monoclinic DyNiPtO<sub>4</sub> (No. 14) by r2SCAN+U (remark: 4f moments left out; the magnetic order is undecided) -> largest atomic magnetic moment 1.53 μB, μ<sub>0M</sub> 0.22 T, modulus of the electron spin polarization P(E<sub>F</sub>) 88 %
monoclinic GdV (No. 12) by r²SCAN (remark: the magnetic order is undecided) -> largest atomic magnetic moment 7.65 μB, μ<sub>0M</sub> 1.94 T, modulus of the electron spin polarization P(E<sub>F</sub>) 10 %
orthorhombic Cs<sub>3</sub>Mn<sub>3</sub>InAsF<sub>9</sub> (No. 21) by HSE -> magnetization M 0.00 μ_B/atom
monoclinic Cs<sub>2</sub>K<sub>2</sub>LiInSn<sub>3</sub> (No. 9) by r²SCAN -> average volume per atom 40.6 Å3/atom
rhombohedral LaCoSi<sub>2</sub> (No. 166), (0001) slab, ISPIN = 1 by r²SCAN -> E<sub>surf</sub> 1.53 J m-2
orthorhombic YCu<sub>2</sub>Si (No. 63), ISPIN = 1 by r²SCAN -> average volume per atom 16.8 Å3/atom
tetragonal Zr<sub>2</sub>Fe<sub>2</sub>Sn (No. 127) by r²SCAN -> magnetization M 0.73 μ_B/atom
V6CoNi (Pm-3) by r²SCAN -> average volume per atom 12.4 Å3/atom